First-principles data

At the DFT-r2SCAN level, CaYPd4Sn2 (P-6m2) shows a states at Fermi level with spin-orbit coupling of 0.49 per eV per atom.
According to DFT-r2SCAN, Ta5W4Al (P4/mmm) has a states at Fermi level with spin-orbit coupling of 0.51 per eV per atom and a cohesive energy with spin-orbit coupling of 7.29 eV/atom.
According to DFT-r2SCAN, Ta4RhPt3 (C2/m) has a states at Fermi level with spin-orbit coupling of 0.56 per eV per atom and a cohesive energy with spin-orbit coupling of 7.01 eV/atom.
At the DFT-r2SCAN level, PtSc6Se5 (C2/m) shows a states at Fermi level with spin-orbit coupling of 0.27 per eV per atom.
At the DFT-r2SCAN level, Au14ZnSn (P4/mmm) shows a states at Fermi level with spin-orbit coupling of 0.32 per eV per atom.
At the DFT-r2SCAN level, Zr2TaSi2 (P4/mbm) shows a states at Fermi level with spin-orbit coupling of 0.36 per eV per atom and a cohesive energy with spin-orbit coupling of 6.48 eV/atom.
According to r2SCAN+rVV10, La4ScTe5 (R-3m) has a states at Fermi level with spin-orbit coupling of 0.69 per eV per atom.
According to DFT-r2SCAN, LaMn4Sn6 (I-42m) has a states at Fermi level with spin-orbit coupling of 0.66 per eV per atom.
According to r2SCAN+rVV10, Y4SbTe3 (I4/mmm) has a states at Fermi level with spin-orbit coupling of 0.49 per eV per atom.
At the DFT-r2SCAN level, AcSnH (Cmcm) shows a states at Fermi level with spin-orbit coupling of 0.20 per eV per atom.
According to DFT-r2SCAN, Ti3TaAl2C2 (P3m1) has a states at Fermi level with spin-orbit coupling of 0.34 per eV per atom and a cohesive energy with spin-orbit coupling of 6.25 eV/atom.
At the DFT-r2SCAN level, Th2CH2 (P-3m1) shows a states at Fermi level with spin-orbit coupling of 0.22 per eV per atom.
At the DFT-r2SCAN level, ZrTaNb6 (Amm2) shows a states at Fermi level with spin-orbit coupling of 1.48 per eV per atom and a cohesive energy with spin-orbit coupling of 6.35 eV/atom.
At the DFT-r2SCAN level, Co3Ni2Pt3 (Immm) shows a states at Fermi level with spin-orbit coupling of 0.76 per eV per atom and a cohesive energy with spin-orbit coupling of 4.90 eV/atom.
According to DFT-r2SCAN, Bi4Ta3O14 (C2/c) has a states at Fermi level with spin-orbit coupling of 0.26 per eV per atom.
At the DFT-r2SCAN level, Ti3IrCu2 (Cmmm) shows a states at Fermi level with spin-orbit coupling of 0.75 per eV per atom and a cohesive energy with spin-orbit coupling of 5.09 eV/atom.